At the GLLB-SC level, trigonal ordered ZnS₀.₅Se₀.₅ (space group P3m1, No. 156) shows a calculated band gap E_g of 2.68 eV.
At the hybrid DFT (HSE06) level, rhombohedral ordered InP₀.₅As₀.₅ (space group R3m, No. 160) shows a calculated band gap E_g of 0.77 eV.
At the GW (G0W0 from HSE06) level, orthorhombic Tl₃VO₄ (space group Imm2, No. 44) (-1.5% [100] uniaxial strain) (remark: doubtful: the step to a band edge, which was taken from another method's bands, may not hold here) shows a calculated band gap E_g of 3.77 eV.
At the HISS level, tetragonal VNi₂Ga (space group P4/mmm, No. 123) shows a calculated band gap E_g of 0.00 eV.
According to HISS+SOC, hexagonal Pt₂B (space group P6₃/mmc, No. 194) (under biaxial strain of +0.75% in the (0001) plane) has a calculated band gap E_g of 0.00 eV.
At the r²SCAN+D4 level, orthorhombic Li₄CuNBrCl (space group Imm2, No. 44) (under biaxial strain of -0.5% in the (010) plane) shows a calculated band gap E_g of 1.45 eV.
According to r²SCAN+D3(BJ), monoclinic Y₃BiO₂S₄ (space group Cm, No. 8) has a calculated band gap E_g of 2.01 eV.
At the evGW@r²SCAN level, monoclinic PbCd₄Te₂Se₃ (space group Cm, No. 8) shows a calculated band gap E_g of 2.30 eV.